## C₆H₅Ag₂BrO₅S [P2₁/c]
r2SCAN+rVV10 results
2p-projected electron count per O site in the occupied bands: 4.9
mean energy of the filled oxygen 2p states measured from the valence band edge: -4.60 eV
3p-projected electron count per S site in the occupied bands: 1.3
mean energy of the filled sulfur 3p states measured from the valence band edge: -7.50 eV
4p-projected electron count per Br site in the occupied bands: 4.9
mean energy of the filled bromine 4p states measured from the valence band edge: -3.57 eV

## Pd₂Cu₃Ag [P4/mmm]
DFT-r2SCAN results
4d-projected electron count per Pd site in the occupied bands: 9.5
barycentre of the filled part of the Pd 4d band referenced to the Fermi energy: -2.72 eV
3d-projected electron count per Cu site in the occupied bands: 9.8
barycentre of the filled part of the Cu 3d band referenced to the Fermi energy: -2.24 eV
4d-projected electron count per Ag site in the occupied bands: 9.8
barycentre of the filled part of the Ag 4d band referenced to the Fermi energy: -5.10 eV

## Ca2Mg5P3N2 [I4/mmm]
DFT-r2SCAN results
3p-projected electron count per P site in the occupied bands: 4.9
barycentre of the filled part of the P 3p band referenced to the Fermi energy: -1.38 eV
2p-projected electron count per N site in the occupied bands: 5.0
barycentre of the filled part of the N 2p band referenced to the Fermi energy: -2.23 eV

## BaTaRuAs2 [I-4m2]
DFT-r2SCAN results
5p-projected electron count per Ba site in the occupied bands: 6.0
barycentre of the filled part of the Ba 5p band referenced to the Fermi energy: -14.45 eV
5d-projected electron count per Ta site in the occupied bands: 4.0
barycentre of the filled part of the Ta 5d band referenced to the Fermi energy: -3.05 eV
4d-projected electron count per Ru site in the occupied bands: 7.4
barycentre of the filled part of the Ru 4d band referenced to the Fermi energy: -2.64 eV

## NaFe₂Cl₆ [C2]
r2SCAN+U+rVV10 results
3d-projected electron count per Fe site in the occupied bands: 6.0
mean energy of the filled iron 3d states measured from the valence band edge: -4.87 eV
3p-projected electron count per Cl site in the occupied bands: 5.6
mean energy of the filled chlorine 3p states measured from the valence band edge: -2.58 eV

## Ba₂Zn₃InGe₄ [P-4m2]
DFT-r2SCAN results
5p-projected electron count per In site in the occupied bands: 2.2
barycentre of the filled part of the In 5p band referenced to the Fermi energy: -4.55 eV
4s-projected electron count per Ge site in the occupied bands: 1.7
barycentre of the filled part of the Ge 4s band referenced to the Fermi energy: -8.35 eV
4p-projected electron count per Ge site in the occupied bands: 3.6
barycentre of the filled part of the Ge 4p band referenced to the Fermi energy: -2.66 eV

## Sr2CuAu4Sn3 [P-4m2]
DFT-r2SCAN results
5p-projected electron count per Sn site in the occupied bands: 3.3
barycentre of the filled part of the Sn 5p band referenced to the Fermi energy: -2.95 eV

## PbZnBP₂O₉ [P-1]
DFT-r2SCAN results
2p-projected electron count per B site in the occupied bands: 1.0
mean energy of the filled boron 2p states measured from the valence band edge: -6.52 eV
3p-projected electron count per P site in the occupied bands: 1.1
mean energy of the filled phosphorus 3p states measured from the valence band edge: -5.42 eV
2p-projected electron count per O site in the occupied bands: 5.0
mean energy of the filled oxygen 2p states measured from the valence band edge: -3.06 eV

## K₂TlCeS₄ [P2/m]
r2SCAN+rVV10 results
4f-projected electron count per Ce site in the occupied bands: 1.1
barycentre of the filled part of the Ce 4f band referenced to the Fermi energy: -0.64 eV
3p-projected electron count per S site in the occupied bands: 4.8
barycentre of the filled part of the S 3p band referenced to the Fermi energy: -2.53 eV

## CaAlGeF [P4/nmm]
DFT-r2SCAN results
2p-projected electron count per F site in the occupied bands: 5.8
mean energy of the filled fluorine 2p states measured from the valence band edge: -7.17 eV

## LaPdCuSb₂ [P4/nmm]
DFT-r2SCAN results
3d-projected electron count per Cu site in the occupied bands: 9.7
barycentre of the filled part of the Cu 3d band referenced to the Fermi energy: -3.68 eV
5s-projected electron count per Sb site in the occupied bands: 1.6
barycentre of the filled part of the Sb 5s band referenced to the Fermi energy: -9.86 eV
5p-projected electron count per Sb site in the occupied bands: 3.6
barycentre of the filled part of the Sb 5p band referenced to the Fermi energy: -3.54 eV

## U₅Mo₁₀B₂₄ [Pmmn]
DFT-r2SCAN results
2p-projected electron count per B site in the occupied bands: 2.3
barycentre of the filled part of the B 2p band referenced to the Fermi energy: -4.84 eV

## Sr2PtSi3 [Fmmm]
DFT-r2SCAN results
5d-projected electron count per Pt site in the occupied bands: 9.2
barycentre of the filled part of the Pt 5d band referenced to the Fermi energy: -3.44 eV
3p-projected electron count per Si site in the occupied bands: 3.3
barycentre of the filled part of the Si 3p band referenced to the Fermi energy: -2.84 eV

## Nb₄CoNi [P4/mcc]
DFT-r2SCAN results
4d-projected electron count per Nb site in the occupied bands: 4.3
barycentre of the filled part of the Nb 4d band referenced to the Fermi energy: -2.16 eV
3d-projected electron count per Co site in the occupied bands: 7.8
barycentre of the filled part of the Co 3d band referenced to the Fermi energy: -2.22 eV
3d-projected electron count per Ni site in the occupied bands: 8.7
barycentre of the filled part of the Ni 3d band referenced to the Fermi energy: -2.76 eV

## Ca₂Mn₂Si₃O₁₂ [I4₁/acd]
r2SCAN+U results
3d-projected electron count per Mn site in the occupied bands: 4.7
mean energy of the filled manganese 3d states measured from the valence band edge: -4.26 eV
3p-projected electron count per Si site in the occupied bands: 0.9
mean energy of the filled silicon 3p states measured from the valence band edge: -4.47 eV
2p-projected electron count per O site in the occupied bands: 5.1
mean energy of the filled oxygen 2p states measured from the valence band edge: -2.89 eV

## GaVF₄ [C2/c]
r2SCAN+U results
4s-projected electron count per Ga site in the occupied bands: 1.8
mean energy of the filled gallium 4s states measured from the valence band edge: -1.87 eV
4p-projected electron count per Ga site in the occupied bands: 0.5
mean energy of the filled gallium 4p states measured from the valence band edge: -3.99 eV
3d-projected electron count per V site in the occupied bands: 2.9
mean energy of the filled vanadium 3d states measured from the valence band edge: -2.43 eV

## TlSb [C2/m]
r2SCAN+rVV10 results
6s-projected electron count per Tl site in the occupied bands: 1.8
barycentre of the filled part of the Tl 6s band referenced to the Fermi energy: -5.61 eV
6p-projected electron count per Tl site in the occupied bands: 1.3
barycentre of the filled part of the Tl 6p band referenced to the Fermi energy: -4.00 eV
5s-projected electron count per Sb site in the occupied bands: 1.7
barycentre of the filled part of the Sb 5s band referenced to the Fermi energy: -9.09 eV

## Mg3Cu2 [P4/mbm]
DFT-r2SCAN results
3d-projected electron count per Cu site in the occupied bands: 9.9
barycentre of the filled part of the Cu 3d band referenced to the Fermi energy: -3.21 eV

## Sc₃CuZn₂ [P4/mmm]
DFT-r2SCAN results
3d-projected electron count per Sc site in the occupied bands: 2.1
barycentre of the filled part of the Sc 3d band referenced to the Fermi energy: -1.68 eV
3d-projected electron count per Cu site in the occupied bands: 9.7
barycentre of the filled part of the Cu 3d band referenced to the Fermi energy: -3.35 eV
3d-projected electron count per Zn site in the occupied bands: 9.9
barycentre of the filled part of the Zn 3d band referenced to the Fermi energy: -7.24 eV

## SrInPuCl6 [P-31c]
r2SCAN+U results
3p-projected electron count per Cl site in the occupied bands: 5.5
mean energy of the filled chlorine 3p states measured from the valence band edge: -2.73 eV

## Au2GeSb [R-3m]
DFT-r2SCAN results
5s-projected electron count per Sb site in the occupied bands: 1.9
barycentre of the filled part of the Sb 5s band referenced to the Fermi energy: -9.21 eV
5p-projected electron count per Sb site in the occupied bands: 3.3
barycentre of the filled part of the Sb 5p band referenced to the Fermi energy: -3.54 eV

## La2GaSn2 [C2/m]
DFT-r2SCAN results
4p-projected electron count per Ga site in the occupied bands: 2.1
barycentre of the filled part of the Ga 4p band referenced to the Fermi energy: -2.85 eV
5s-projected electron count per Sn site in the occupied bands: 1.3
barycentre of the filled part of the Sn 5s band referenced to the Fermi energy: -7.39 eV
5p-projected electron count per Sn site in the occupied bands: 2.8
barycentre of the filled part of the Sn 5p band referenced to the Fermi energy: -2.19 eV

## AgNpBr₆ [C2/m]
r2SCAN+rVV10 results
4d-projected electron count per Ag site in the occupied bands: 9.7
mean energy of the filled silver 4d states measured from the valence band edge: -3.43 eV
6d-projected electron count per Np site in the occupied bands: 2.2
5f-projected electron count per Np site in the occupied bands: 3.9
mean energy of the filled neptunium 5f states measured from the valence band edge: -0.86 eV
4p-projected electron count per Br site in the occupied bands: 5.2

## Mg2Au9Zn3 [C222]
DFT-r2SCAN results
5d-projected electron count per Au site in the occupied bands: 9.8
barycentre of the filled part of the Au 5d band referenced to the Fermi energy: -4.81 eV
3d-projected electron count per Zn site in the occupied bands: 10
barycentre of the filled part of the Zn 3d band referenced to the Fermi energy: -7.76 eV

## La₂Pt₅Al₃ [Ibam]
DFT-r2SCAN results
3p-projected electron count per Al site in the occupied bands: 2.0
barycentre of the filled part of the Al 3p band referenced to the Fermi energy: -3.55 eV

## Mn₃FeNb₈O₂₄ [P2]
r2SCAN+U results
2p-projected electron count per O site in the occupied bands: 4.9
mean energy of the filled oxygen 2p states measured from the valence band edge: -4.20 eV

## C₁₈H₁₈AuN₆NaO₂S₆ [P-1]
r2SCAN+rVV10 results
5d-projected electron count per Au site in the occupied bands: 9.1
mean energy of the filled gold 5d states measured from the valence band edge: -5.05 eV
2p-projected electron count per C site in the occupied bands: 2.7
mean energy of the filled carbon 2p states measured from the valence band edge: -5.96 eV
2p-projected electron count per O site in the occupied bands: 4.7
mean energy of the filled oxygen 2p states measured from the valence band edge: -4.08 eV

## C₃₀H₂₄Mo₄N₆Ni₂O₁₄ [P-1]
r2SCAN+rVV10 results
4d-projected electron count per Mo site in the occupied bands: 3.5
mean energy of the filled molybdenum 4d states measured from the valence band edge: -4.88 eV
2p-projected electron count per C site in the occupied bands: 2.7
mean energy of the filled carbon 2p states measured from the valence band edge: -5.38 eV
2p-projected electron count per O site in the occupied bands: 4.8
mean energy of the filled oxygen 2p states measured from the valence band edge: -3.32 eV

## Cs2HgZn2Se4 [C2/m]
r2SCAN+rVV10 results
5p-projected electron count per Cs site in the occupied bands: 6.0
mean energy of the filled cesium 5p states measured from the valence band edge: -8.84 eV
5d-projected electron count per Hg site in the occupied bands: 10
mean energy of the filled mercury 5d states measured from the valence band edge: -6.67 eV
3d-projected electron count per Zn site in the occupied bands: 10
mean energy of the filled zinc 3d states measured from the valence band edge: -6.76 eV

## FeAl₂ [Pnma]
DFT-r2SCAN results
3d-projected electron count per Fe site in the occupied bands: 7.0
barycentre of the filled part of the Fe 3d band referenced to the Fermi energy: -2.22 eV
3p-projected electron count per Al site in the occupied bands: 2.3
barycentre of the filled part of the Al 3p band referenced to the Fermi energy: -4.39 eV

## PbZrCl6 [C2/m]
r2SCAN+rVV10 results
6s-projected electron count per Pb site in the occupied bands: 2.0
mean energy of the filled lead 6s states measured from the valence band edge: -5.87 eV
6p-projected electron count per Pb site in the occupied bands: 1.2
4d-projected electron count per Zr site in the occupied bands: 2.4
3p-projected electron count per Cl site in the occupied bands: 5.4
mean energy of the filled chlorine 3p states measured from the valence band edge: -1.78 eV

## Y6GaAl5 [Cmmm]
DFT-r2SCAN results
4d-projected electron count per Y site in the occupied bands: 2.2
barycentre of the filled part of the Y 4d band referenced to the Fermi energy: -2.18 eV
4s-projected electron count per Ga site in the occupied bands: 1.2
barycentre of the filled part of the Ga 4s band referenced to the Fermi energy: -6.59 eV
4p-projected electron count per Ga site in the occupied bands: 2.2
barycentre of the filled part of the Ga 4p band referenced to the Fermi energy: -2.26 eV